Calculated properties

We ran r2SCAN+rVV10 on HgReCl<sub>6</sub>(10-13) surface (space group P-31c) and found that its specific surface energy is 0.26 J m⁻². When MgBe<sub>3</sub>C<sub>2</sub>(10-12) surface (space group P6<sub>3</sub>mc) is calculated with r²SCAN (remark: may be polar), the specific surface energy is 1.72 J m⁻². We ran r²SCAN on jarandolite CaB<sub>3</sub>O<sub>4</sub>(OH)<sub>3</sub>(110) surface and found that its specific surface energy is 0.68 J m⁻². When the (001) surface of V7Tc7Ni3Al4B14 (space group Amm2) (no spin) is calculated with r²SCAN, the specific surface energy is 2.39 J m⁻².